monoclinic HfO2, space group P21/c, on a (001) polar-phase template at -3% epitaxial strain, each phase in its own minimum-energy orientation by r2SCAN+rVV10 → ECN of Hf 6.6, mean bond length around Hf 2.099 angstrom, ECN of O 3.4, mean bond length around O 2.099 angstrom
polar orthorhombic (Pca21) Hf0.5Zr0.5O2, (011)-oriented film at +3% biaxial strain, single Hf16Zr16O64 special quasirandom structure by r2SCAN+rVV10 → ECN of Hf 6.5, mean bond length around Hf 2.143 angstrom, ECN of Zr 6.5, mean bond length around Zr 2.154 angstrom, ECN of O 3.3, mean bond length around O 2.149 angstrom
non-polar orthorhombic (Pbcn) HfO2 with uncompensated vacancies on 1.56% of the O sites, stress-free, Hf32O63 cell by r2SCAN+rVV10 → ECN of Hf 5.8, mean bond length around Hf 2.080 angstrom, ECN of O 2.9, mean bond length around O 2.080 angstrom
O-deficient monoclinic Hf0.75Zr0.25O2 (P21/c) with 6.25% of O sites vacant and uncompensated, zero stress, one Hf24Zr8O60 special quasirandom structure (SQS) by r2SCAN+rVV10 → ECN of Hf 6.6, mean bond length around Hf 2.126 angstrom, ECN of Zr 5.5, mean bond length around Zr 2.128 angstrom, ECN of O 3.4, mean bond length around O 2.127 angstrom